Formula  Space group  Case  Method  Relative change in the (0001) interplanar spacing [%]
CaCd₂As₂  P-3m1  biaxial ε∥ = -0.5%, (0001) plane  GGA-PBE  0.345
1T-TaSe₂  P-3m1  biaxial ε∥ = -3%, (0001) plane  PBE+D3(BJ)  1.768
Sn₂SSe₃  P3m1  biaxial ε∥ = -0.75%, (0001) plane  PBE+D3(BJ)  0.780
HgZnSSe  P3m1  biaxial ε∥ = -3%, (0001) plane  GGA-PBE  2.195
R8 Si  R-3  +1% biaxial strain in the (0001) plane  GGA-PBEsol  -0.581
Al₄GaN₅  R3m  biaxial ε∥ = +0.8%, (0001) plane  GGA-PBEsol  -0.306
Sb₁₀Te₃  R-3m  biaxial ε∥ = +3%, (0001) plane  GGA-PBEsol  -3.167
hexagonal LaBr3  P63/m  -2.4% biaxial strain in the (0001) plane  GGA-PBEsol  2.501
GeSi₄C₄Sn  R3m  biaxial ε∥ = +1.6%, (0001) plane  GGA-PBE  -0.734
CuFeC2O6  R-3  -2.25% biaxial strain in the (0001) plane  GGA-PBE  2.445
RuIr  P-6m2  biaxial ε∥ = -3.6%, (0001) plane  GGA-PBE  2.242
Mo₃ReS₈  P-6m2  biaxial ε∥ = -3.6%, (0001) plane  r2SCAN+D3(BJ)  2.166
rhombohedral LaGaO₃  -  biaxial ε∥ = -1.2%, (0001) plane  GGA-PBE  0.802
HfSnO₄  P-3m1  biaxial ε∥ = -2%, (0001) plane  PBE+D3(BJ)  1.309
AgCuCl₂  P3m1  biaxial ε∥ = +1.2%, (0001) plane  GGA-PBE  -1.187
LuRuB  P-62m  biaxial ε∥ = -2%, (0001) plane  GGA-PBEsol  2.230
VSe2  P-3m1  +2.25% biaxial strain in the (0001) plane  PBE+D3(BJ)  -2.112
Zr3NbC4  R-3m  -1% biaxial strain in the (0001) plane  GGA-PBEsol  0.610
graphite (C)  P63/mmc  -1% biaxial strain in the (0001) plane  r2SCAN+rVV10  -0.234
LiAgTa₂O₆  R3  biaxial ε∥ = -3%, (0001) plane  GGA-PBE  2.240
TlGaSSe  P3m1  biaxial ε∥ = +2.25%, (0001) plane  PBE+D3(BJ)  -1.609
Co₆Pd  P-3m1  biaxial ε∥ = +0.75%, (0001) plane  GGA-PBEsol  -0.461
Bi2TeSe  P3m1  +0.75% biaxial strain in the (0001) plane  PBE+D3(BJ)  -0.847
Sn2Si2CGe3  R3m  -2% biaxial strain in the (0001) plane  GGA-PBEsol  0.874